{"compound": "zinc-blende CdS", "space_group": "F-43m, No. 216", "system": "biaxially strained by -3% in the (001) plane, cell otherwise fixed", "method": "PBEsol", "strain-induced change in total energy [meV per atom]": 20.52, "half-trace of the in-plane stress tensor (compression negative) [GPa]": -4.506}
{"compound": "TaNbCN", "space_group": "P3m1", "system": "-0.5% biaxial strain in the (0001) plane", "method": "PBE", "out-of-plane strain normal to (0001) [%]": 0.279}
{"compound": "MnGaS₂I", "space_group": "P2/m, No. 10", "method": "PET-OMat-S (machine-learned potential)", "ΔH_f [eV atom⁻¹]": -0.3}
{"compound": "BiCrO₃", "space_group": "R32, No. 155", "system": "uniaxial strain ε = -3% along [0001]", "method": "PBE", "net spin moment [μ_B/atom]": 0.6, "lab value": "unstrained BiCrO3 (C2/c): saturation moment per atom 0.01 μB (in a saturating field, approximate weak net moment of antiferromagnet, below 120 K)"}
{"compound": "Hf₂GeSiO₈", "space_group": "I-4m2, No. 119", "method": "RPBE", "effective mass of electrons [m₀]": 0.60}
{"compound": "In₂Al₂S₃Se", "space_group": "Pm, No. 6", "system": "(010) biaxial strain, ε = -1.5%", "method": "LDA", "remark": "doubtful", "effective mass of electrons [m₀]": 0.38}
{"compound": "SrAuAs", "space_group": "P63/mmc", "system": "+1.5% biaxial strain in the (10-10) plane", "method": "r2SCAN", "remark": "without LO-TO splitting", "highest-frequency Γ mode without LO–TO splitting [cm⁻¹]": 154}
{"compound": "Ba2SnTiO6", "space_group": "P4mm", "method": "rigid-ion Morse (force field)", "remark": "doubtful", "cell volume per atom [Å^3/atom]": 13}